DFT results

compound  symmetry  system  theory  remark  result
short-circuited Pd/KNbO3/Pd heterostructure (tetragonal P4mm film, all layers (001)-oriented)  -  16 cation planes thick, ending in NbO2 below and KO above, fcc Pd strained to fit the film, abrupt single-domain model, polarized toward the top interface, planes counted from the interface that the polarization points away from  r2SCAN+rVV10  not checked against measurements  out-of-plane polar offset Δz(cation–anion) at cation plane 7 0.18 angstrom; out-of-plane polar offset Δz(cation–anion) at cation plane 8 0.13 angstrom; out-of-plane polar offset Δz(cation–anion) at cation plane 9 0.18 angstrom; out-of-plane polar offset Δz(cation–anion) at cation plane 10 0.13 angstrom; out-of-plane polar offset Δz(cation–anion) at cation plane 11 0.18 angstrom; out-of-plane polar offset Δz(cation–anion) at cation plane 12 0.13 angstrom
4H-SiC  -  Hg_Si defect, at a hexagonal (h) Si lattice site, total spin moment 2 μB in the 0 charge state and 1 μB in the -1 charge state  DD-r2SCAN  such barriers missed their lab check, and real ones can be far lower  Marcus barrier for hole capture in charge state -1 0.71 eV
porous OSG low-k dielectric (SiCOH) with Si:CH3 = 3:2 (represented by Si27C18O45H54)  -  reaction Si-O + H2 → Si-H + H-O of one molecule with one Si-O bond, representative scissile bond of 1.61 Å, attacked Si center 4-fold coordinated by O, departing O 2-fold by Si with a bond angle of 143°  r2SCAN+rVV10  not checked against measurements; the glass is a bond-switching model  insertion energy of the intact molecule from the gas phase to a site beside the bond in the empty glass -0.06 eV
bare Rh(111) surface  -  reaction OMe* + H* → MeOH (ligand's removal by adsorbed hydrogen; following MeOH → OMe* + H*), slab model with a 0.99 nm² lateral cell  rev-vdW-DF2//r2SCAN+rVV10  not checked against measurements; its electronic state is in doubt; r2SCAN+rVV10's magnetism here may be an artefact  reaction energy ΔE_r to the isolated products 0.78 eV; ΔE_rxn (adsorbed products, before desorption) 0.13 eV; desorption energy E_des (gaseous product) 0.65 eV
oxygen vacancy near the a-Al2O3/a-InGaZnO4 interface  -  mixed In/Zn coordination (2 In, 2 Zn), 5.1 Å inside a-InGaZnO4 from interface 2, E_F at the top of the a-InGaZnO4 valence band, μ set by molecular O2  HISS  one site in one model; includes a wider rearrangement of the stack; not converged with the cell's size; a lower structure may be missing; not checked against measurements  ΔE_f, charge state +2 -3.06 eV
bare Si(100) p(2×2) surface with tilted dimers  -  Cl atom (bonded to Al, and to Si of the surface; one of 2 alike) of intact adsorbed AlCl3, adsorption density 0.85 nm⁻²  r2SCAN on r2SCAN+rVV10 geometries  -  ground-state partial charge on Cl from Bader analysis -0.78 e; final-state partial charge on Cl from Bader analysis, including the charge of the core hole -0.08 e; Bader electrons gained by the adsorbate upon core-hole creation (overestimates the charge transfer) 0.30; range of initial-state Cl 2p3/2 core-level shifts among like atoms (max − min) 0.10 eV
reaction Ta((CH3)3CN)(N(CH3)2)2(NH3)* → Ta((CH3)3CN)(HN(CH3)2)(N(CH3)2)(NH2)* on N-terminated ε-TaN(10-11)  -  -  harmonic transition-state theory on rev-vdW-DF2  this method missed its lab check on barriers  base-10 logarithm of the forward reaction rate constant in s⁻¹ at 200 °C 6.5; base-10 logarithm of the forward reaction rate constant in s⁻¹ at 300 °C 7.6; base-10 logarithm of the forward reaction rate constant in s⁻¹ at 400 °C 8.5; log10(k_−1/s⁻¹), reverse step, T = 300 °C 5.5
gaseous MoO2(NH2NH)I  -  -  ωB97X-D3(BJ)  -  electric dipole moment 6.19 D
the gas-phase reaction SiH3F → SiH2 + HF  -  -  PBE0-D3(BJ)  -  reaction enthalpy change, ΔH_rxn (298 K) 351.1 kJ/mol; reaction entropy at 298 K and 1 bar 143 J/(mol K)
amorphous Ta2O5 with 4.7 OH/nm²  -  bis(cyclopentadienyl)ruthenium adsorbed, 1.27 nm² of surface per supercell  ωB97M-V//r2SCAN+rVV10  not checked against measurements; one patch of a glass that a learned potential made; the slab has a lower form  energy change on adsorption of the intact molecule (negative if bound) -1.20 eV
aqueous conversion of [MoF4(H2O)2] (octahedral, triplet) to [MoF4(H2O)2] (octahedral, singlet)  -  -  ωB97M-V/SMD//B3LYP-D4 with no outer waters  not checked against measurements; a structure keeps a stray imaginary mode  standard Gibbs free energy change at 25 °C 67.1 kJ/mol
the gas-phase dissociative ionization e⁻ + YH2(OH) → YH2 + OH⁺ + 2 e⁻  -  -  r2SCAN-D4//ωB97X-D3(BJ)  not checked against measurements  0 K thermochemical threshold energy 18.45 eV
V_O in a-In-Ga-Zn-O (In:Ga:Zn = 2:1:1)  -  average of all samples  DD-PBE0 + transition-state theory with r2SCAN prefactors  a learned potential made the glass; not checked against measurements  activation energy of the defect's diffusivity at charge +2, 100 to 400 °C 1.29 eV
Cl⁺ loss from the rearranged gas-phase TiHCl3⁺ ion to give TiHCl2  -  -  ωB97M-V//ωB97X-D3(BJ)  not checked against measurements  D(0 K) 8.04 eV
amorphous InGaZnO4 (cooled at 3 K/ps)  -  O atom (neighbours Ga at 1.88 Å (which has 4 O), Ga at 1.92 Å (3 O), Zn at 1.98 Å (4 O), Zn at 2.19 Å (4 O); 2.12 Å from the defect) at an O vacancy (charge 0; the missing O was bonded to 1 In, 1 Ga and 1 Zn; nearest metals Ga at 1.5 Å, Zn at 1.8 Å, In at 1.8 Å, In at 3.4 Å and Zn at 3.4 Å), 1 eV broadening, energy scale calibrated to ZnO's measured peak  r2SCAN with half a core hole  not checked against measurements; a learned potential made the glass  O K-edge XAS peak cross-section (1st of 2 peaks) 1.25 Mb; O K-edge XAS peak cross-section (peak 2 of 2) 0.99 Mb
NbP  I41md  slip on (001) with slip vector [010], interlayer distance across the slip plane: 1.91 Å  PBEsol on r2SCAN geometries  not checked against measurements  γ_us (normal relaxation only) 2128 mJ/m²
In-Ga-Zn oxide (amorphous, 1:2:1 metal atomic ratio)  -  metal with a share of the trapped electrons at interstitial H (charge -1; with two electrons trapped on metals)  r2SCAN ΔSCF  not checked against measurements; a learned potential made the glass; some sites may ionize in a larger cell; some sites include a lasting rearrangement of the glass; most sites are probably less stable than at charge +1  intersite spread in the chemical shift of the Zn 2p photoelectron binding energy (1σ, restricted to the 4 sites where that atom is Zn) 0.32 eV
single gas-phase pair of neutral Rh and Pt atoms  -  lowest-energy spin-unrestricted solution found  scalar-relativistic PBE0  unlike r2SCAN's  N↑ − N↓ at 0.6 Å separation 1
amorphous indium zinc oxide with an atomic In:Zn ratio of 1:3  -  O atom (bonded to 1 In and 3 Zn at 1.89 to 2.14 Å), undefected host, quenched structure no. 1  LAK on r2SCAN geometries  such values missed their lab check; a learned potential made the glass  C_Q(¹⁷O) 1.86 MHz
Se substituting for Cu at the Σ5 (310)[001] symmetric tilt grain boundary in fcc Cu  -  one Se atom per 0.20 nm² of boundary, pulled along its normal at 0 K with the lateral lattice held, 40-site bicrystal 3.6 Å across at its narrowest with boundaries 12 Å apart  PBEsol  not checked against measurements; usually a few % past an instability  ideal strength in tension, taken as the highest normal stress 13.2 GPa
bcc Mo bicrystal with an asymmetric Σ17 61.9° boundary, (1 -5 5)/(-7 -1 1), containing interstitial C  -  MLFF-screened site, rank 3 out of 64 counting from the most stable, areal solute concentration 0.71 atoms/nm²  RPBE  not checked against measurements  ΔE_seg (reference: solute at its most stable site in bulk Mo, negative = favourable) -1.61 eV
elementary step Mo(NH2)Cl4* + H* → Mo(NH2)Cl3* + HCl* on β-Mo2N(001) with mixed Mo/N termination  -  -  optB88-vdW//rev-vdW-DF2  this method puts whole depositions too far uphill  reaction energy relative to isolated adsorbed species, without coadsorbate interactions 1.26 eV
In-Ga-Zn oxide (amorphous, 3:1:2 metal atomic ratio)  -  O atom (bonded to 3 In and 1 Zn; 3.98 Å from the defect) at an O vacancy holding two H (charge +2; as one H on metal and a hydroxyl; the missing O was bonded to 2 In, 1 Ga and 1 Zn; nearest metals In at 2.0 Å, In at 2.2 Å, Ga at 2.2 Å, Zn at 2.9 Å and Ga at 3.4 Å)  r2SCAN  not checked against measurements; a learned potential made the glass; without the cell's charged background, about 0.2 eV higher per unit of positive charge; with the core hole its sign may differ  initial-state O 1s core-level binding energy shift relative to the O average in the defect-free film 0.21 eV; O 1s BE shift (initial state only, same atom, defective minus pristine) 0.07 eV
InP  F-43m  substitutional Ca on the In site at the (111) intrinsic stacking fault, net charge -1, measured from its energy in the bulk on whichever side of the polar fault is lower in energy  r2SCAN (VASP)  not checked against measurements; uncertain by about 0.005 eV from the potential step across the fault  segregation energy in a hexagonally stacked layer 0.4 Å from the fault centre towards the cation face -0.065 eV; site energy at 3.0 Å from the fault center toward the anion face (hexagonal stacking) -0.036 eV; segregation energy in a cubic-stacked layer 3.9 Å from the fault centre towards the cation face -0.015 eV; segregation energy in a cubic-stacked layer 10.7 Å from the fault centre towards the cation face 0.032 eV